Computed values

clean Ru(0001), reaction C7H18NSi* → CH2* + C6H16NSi* at a full inhibitor layer of (diethylamino)trimethylsilane (bound by SiMe3(NEt2) → SiC7H18N* + ½ H2; 1.9 per nm²), slab cell with a surface area of 1.57 nm² by r²SCAN+rVV10 → Si-C distance at the transition state (a bond that the reaction breaks) 2.08 Å, lower bound on the transition state's imaginary frequency 144 cm-1, zero-point correction to the activation barrier -0.04 eV